DFT results

According to rev-vdW-DF2, the band of the Zr-O stretch of O bonded to Hf and Zr (mixed with the antisymmetric Zr-O stretch of O bonded to Hf and three Zr; one mode per cell) at the reacting site before the step O-HfCl3* + H2O → O-HfCl2(OH)* + HCl (earlier: HfCl4 binds at O-H and loses Cl as HCl) on hydroxylated ($\bar{1}$11) surface of monoclinic ZrO$_{2}$ with 4.5 bridging OH groups per nm² (1.3 nm² supercell) (remark: such values missed their lab check in r2SCAN+rVV10; less sure, as it couples to atoms that were held) has a harmonic vibrational frequency of 577 cm⁻¹. At the HSE06 (relaxed in HSE06) level, H_i in a-In-Ga-Sn-O (In:Ga:Sn = 4:1:1) (site-averaged value) (remark: a learned potential made the glass; not checked against measurements; in r2SCAN it would probably ionise first at most sites) shows a smallest activation energy for an elementary H jump between metal cations, charge state -1 of 0.84 eV. At the r²SCAN ΔSCF on r²SCAN+rVV10 geometries level, a C atom (bonded to 3 H and C; one of 3 alike) of intact adsorbed dicobalt hexacarbonyl tert-butylacetylene on monoclinic HfO$_{2}$($\bar{1}$11) hydroxylated to 2.3 bridged and 2.3 terminal OH groups/nm² (at a coverage of 0.76/nm²) (remark: its lab check passed, but had no case like this; less sure, as electrons probably drifted into a level that the hole pulls down) shows a C 1s binding energy (referenced to the vacuum level of the adsorbate-free surface, calibrated to one measured line) of 290.43 eV. At the HSE06 level, gallium vacancy in the vicinity of the interface between a pseudomorphic Al$_{0.25}$Ga$_{0.75}$N layer and GaN(0001) (in Al$_{0.25}$Ga$_{0.75}$N, 6.1 Å from interface 2 (GaN (000$\bar{1}$), N face, against Al$_{0.25}$Ga$_{0.75}$N), 4 N neighbours) (remark: one site in one model; this method missed its lab check) shows a defect effective U parameter centered on charge state -1 of 0.35 eV and a defect effective U parameter centered on charge state -2 of 0.42 eV. According to r²SCAN+rVV10, polar orthorhombic (Pca21) Hf0.5Zr0.5O2 with Y on 6.25% of the cation sites and Ta on 6.25% of the cation sites ((001) film at -2% biaxial strain, one quasi-random Hf14Zr14Y2Ta2O64 cell, uniform polarization reversal with the polar and spacer layers swapping roles) has a volume per cation at the transition state of 32.76 Å³ and a calculated band-gap energy (at the transition state) of 4.3 eV. At the r²SCAN molecular dynamics level, the recoil ejection of HCl from the surface of rearranged form of amorphous SiO2 with OH, then modified (added HCl: 0.7 per nm²) (kick along the outward normal to the group HCl as a whole, which has no covalent bonds to the surface and whose Cl lies 0.22 Å below the highest atom, 1.45 nm² cell at 0 K, one trajectory after a recoil of 0.5007 eV) (remark: a learned potential made the glass) shows a normal kinetic energy of HCl at 31.3 fs of 0.47 eV, a normal kinetic energy of HCl at 64.3 fs of 0.41 eV, a normal kinetic energy of HCl at 100.3 fs of 0.32 eV, a normal kinetic energy of HCl at 142.3 fs of 0.23 eV and a normal kinetic energy of HCl at 191.8 fs of 0.15 eV. According to HSE06-D3(BJ)//r²SCAN+rVV10, the reaction Al(CH3)2* → AlCH3* + CH3* (decomposition of an adsorbed fragment; the group's CH3 moves to a surface Al atom that is three or more bonds from its site, and its Al atom bonds to a surface N atom that is two bonds from its site) at two bonded surface atoms (Al-H and N-Al(CH3)2) on otherwise uncovered AlN(10$\bar{1}$0) (1.23 nm² surface cell) (remark: its k-points omit Γ, so the gap may be too wide) has a calculated thin-slab E$_{g}$ including surface states prior to reaction of 4.21 eV, a slab HOMO energy vs. vacuum before reaction of -6.65 eV, a lowest unoccupied eigenvalue of the slab prior to the step (E$_{vac}$ = 0) of -2.44 eV and a calculated electronic gap of the thin slab model with its surface states after reaction and before any product desorbs of 3.40 eV. According to HSE06 ΔSCF on r²SCAN+rVV10 geometries, a surface Ge atom (bonded to 3 Ge, and to O of the adsorbate; 0.5 Å below the adsorbate-free surface's top heavy atom) beside the adsorbed product of the step MoO2Cl* → MoO2* + Cl* (earlier: MoO2Cl2 dissociates at its bond to Cl) on clean Ge(100)-p(2×2) with buckled dimers (at a coverage of 0.78/nm²) (remark: its lab check passed, but had no case like this; a 3p hole stands in for the 3d one; the product may have lower forms) has a Ge 3d5/2 binding energy (referenced to the vacuum level of the adsorbate-free surface, calibrated to one measured line) of 34.22 eV and a Ge 3d5/2 relative binding energy (substrate line set to zero) of 0.40 eV. At the r2SCAN level, the V$_\text{In}$–Zn$_\text{In}$ center in bixbyite indium oxide (Ia$\bar{3}$, #206) (In sites: CN = 6 to O, d$_{avg}$ = 2.18 Å, and CN = 6 to O, d$_{avg}$ = 2.19 Å, M = 4 μB (q = +2), 3 μB (q = +1)) (remark: the same atoms are lower as another defect; the spin is unsure; one charge would lose its carrier to a band; the host itself traps this carrier about as well; this method missed its lab check) shows a trap level E$_{t}$ − E$_{v}$ (+2/+1) of -0.16 eV and a trap depth E$_{c}$ − E$_{t}$ (+2/+1) of 1.83 eV. According to optB88-vdW on rev-vdW-DF2 geometries, an ordered monolayer of the phosphonic acid C8H19O3P (R-PO(OH)2 → RPO3* + H2, R = octyl) on adsorbate-free Ni(111) surface (packing density 3.21 molecules/nm², 1 per supercell) (remark: not checked against measurements) has a per-molecule reaction energy ΔE$_{r}$ (from the uncoated surface and gaseous reactant, ΔE$_{r}$ < 0 favorable) of -1.73 eV. At the rev-vdW-DF2 level, the reaction Al(CH3)(Cp)* → Al(CH3)* + (Cp)* on Al-terminated Ni2Al3(10-11) (remark: this method puts whole depositions too far uphill) shows a reaction energy with each species adsorbed separately of -0.95 eV. According to transition-state theory on rev-vdW-DF2//r²SCAN+rVV10, the etch step (*NH)2(*O)Si(OH) + HF(g) + H2O(g) → (*NH)2(*O)SiF + H2O(g) + H2O(g) (HF replacing OH, with H2O as the proton's relay) on amorphous Si2N2O with 1.7 NH2, 3.4 OH and 3.4 NH per nm² (at the Si that starts bonded to O at 1.62, O at 1.66, N at 1.70 and N at 1.73 Å, whose 1.62 Å bond breaks, 1.18 nm² cell) (remark: r2SCAN+rVV10 missed its lab check on barriers; a higher saddle may lie on the way; its edge-sharing tetrahedra may be unusually reactive; one patch of a glass that a learned potential made; one site of one small amorphous model; the products lie above the transition state; the saddle may be that of another motion; the surface is metastable, as it has a lower form) has a log10 of the forward rate constant (s⁻¹) at 25 °C, starting from the adsorbed reactant of -11.5, a log10 of the forward rate constant (s⁻¹) at 250 °C, starting from the adsorbed reactant of -1.7 and a log10 of the forward rate constant (s⁻¹) at 600 °C, starting from the adsorbed reactant of 3.5. According to r2SCAN, the Mg$_\text{Ga}$–In$_\text{Ga}$ center in wurtzite gallium nitride (charge -1, Cs symmetry, local vibrational mode: the highest of 3, in a phonon gap) (remark: its lab check passed, but had no case like this) has a Δω$_{harm}$ (²⁴Mg → ²⁶Mg at the defect Mg) of -5.7 cm⁻¹. At the r2SCAN level, an O atom (neighbours Ga at 1.83 Å (which has 5 O), In at 2.07 Å (5 O), In at 2.13 Å (6 O)) in amorphous oxide with a metal composition of In:Ga:Zn = 3:2:1 (undefected host, quenched structure no. 7) (remark: not checked against measurements; a learned potential made the glass) shows an initial-state O 1s core-level shift (CLS) from the mean O binding energy in the defect-free film of 0.11 eV. According to RPBE//r²SCAN+rVV10, the reaction Mn(NMe3)* + NMe3(g) → Mn(NMe3)2* at a top Mn atom (originally bonded to 5 Cl) on MnCl$_{2}$(10$\bar{1}$4) facet (surface unit cell of 1.58 nm²) (remark: not checked against measurements; a state may be metastable) has an energy of reaction for ligand uptake of 0.47 eV. At the HSE06 level, C on O's site next to C on O's site in α-Al2O3 (R-3c) (in its lowest form at each charge) (remark: the supercell may bias an open shell's anisotropy; not checked against measurements) shows an ε(+2/+1) − E$_{VBM}$ at ΔV/V = -1.5% (hydrostatic) of 3.558 eV, an ε(+2/+1) − E$_{VBM}$ at ΔV/V = +1.5% (hydrostatic) of 3.618 eV, an ε(+2/+1) − E$_{VBM}$ at -2% biaxial (001) strain of 3.426 eV, a (+2/+1) charge transition level above the VBM at -1% strain under uniaxial stress along [100], most favorable defect orientation of 3.562 eV and a (+2/+1) charge transition level above the VBM at +1% strain under uniaxial stress along [100], most favorable defect orientation of 3.599 eV.